{"compound": "CaMgPt2Al", "space_group": "No. 119", "method": "DFT (r2SCAN)", "incompressibility [GPa]": 98}
{"compound": "Bi2HgIrO8", "space_group": "No. 65", "method": "DFT (r2SCAN)", "Ir spin moment magnitude (with SOC) [μB]": 0.58}
{"compound": "VMoCr2", "space_group": "No. 123", "method": "DFT (r2SCAN)", "vanadium site moment [μB]": -1.21, "molybdenum site moment [μB]": -0.62, "chromium site moment [μB]": 1.34}
{"compound": "Y2RhPd", "space_group": "No. 225", "method": "DFT (r2SCAN)", "Bader volume averaged over Y sites [Å³]": 15.0, "Bader volume averaged over Rh sites [Å³]": 27.2, "Bader volume averaged over Pd sites [Å³]": 25.4}
{"compound": "Sc6AuAl5", "space_group": "No. 65", "method": "DFT (r2SCAN)", "unscreened Drude plasma energy [eV]": 2.87, "lowest principal unscreened plasma frequency [eV]": 2.26, "position of the lowest plasmon resonance [eV]": 13.97, "negative of the ratio of the real to the imaginary part of the permittivity at 633 nm": 0.07, "solar energy absorption of an opaque layer [%]": 44, "visible light transmittance of a 10 nm film [%]": 23}
{"compound": "Zr4C3Sb", "space_group": "No. 194", "method": "DFT (r2SCAN)", "DOS at EF [per eV per atom]": 0.24}
{"compound": "Ba2Ag2In", "space_group": "No. 127", "method": "DFT (r2SCAN)", "atomic volume [A^3/atom]": 32.7}
{"compound": "Ti4VIr5", "space_group": "No. 47", "method": "DFT (r2SCAN)", "magnetic moment [μ_B/atom]": 0.04}
{"compound": "LiLa4CuO8", "space_group": "No. 65", "method": "DFT (r2SCAN)", "La 5d electron count per atom (filled states)": 1.2, "occupied La 5d band center relative to the valence band maximum [eV]": -2.58, "La 4f electron count per atom (filled states)": 0.2, "occupied La 4f band center relative to the valence band maximum [eV]": -1.73, "Cu 3d electron count per atom (filled states)": 9.0, "occupied Cu 3d band center relative to the valence band maximum [eV]": -3.31}
{"compound": "TbAgTe2", "space_group": "No. 113", "method": "r²SCAN+rVV10", "basal-plane hole effective mass [mₑ]": 0.51, "mh* (∥ c) [mₑ]": 0.36}
{"compound": "Ti2O(PO4)2", "space_group": "No. 2", "method": "DFT (r2SCAN)", "computed energy gap [eV]": 3.50}
{"compound": "C12H2AgCl2N4", "space_group": "No. 13", "method": "r²SCAN+rVV10", "unscreened Drude plasma energy [eV]": 0.83, "lowest principal unscreened plasma frequency [eV]": 0.29, "position of the lowest plasmon resonance [eV]": 0.73, "threshold photon energy ħω_ib for interband absorption [eV]": 1.39, "width Δ(ħω) of the transparency band above the plasmon [eV]": 0.66, "solar energy absorption of an opaque layer [%]": 78}
{"compound": "ordered Mg0.75Cd0.125Zn0.125O", "space_group": "No. 123", "method": "DFT (r2SCAN)", "electronic band gap at the r2SCAN level without SOC [eV]": 2.07}
{"compound": "Sr2CoRuSi2", "space_group": "No. 115", "method": "r²SCAN+rVV10", "shear modulus of elasticity [GPa]": 31.8, "Young's modulus (Y) [GPa]": 74.8, "Poisson's coefficient ν": 0.17, "density [g/cm^3]": 4.58, "bulk modulus [GPa]": 26.5, "universal anisotropy index (5G_V/GR + KV/KR − 6)": 3.4}
{"compound": "Fe4Co3", "space_group": "No. 8", "method": "DFT (r2SCAN)", "magnetic moment [μ_B/atom]": 2.38}
{"compound": "RbAgPdCl6", "space_group": "P312", "method": "r²SCAN+rVV10", "Vzz(Rb) [×10²¹ V/m²]": -2.45, "Rb-site field-gradient asymmetry parameter": 0.00, "absolute value of eQV_zz/h at the rubidium nucleus [MHz]": 7.91, "highest ν_NQR(Rb) [MHz]": 3.96, "Vzz(Ag) [×10²¹ V/m²]": 4.18, "Ag-site field-gradient asymmetry parameter": 0.00}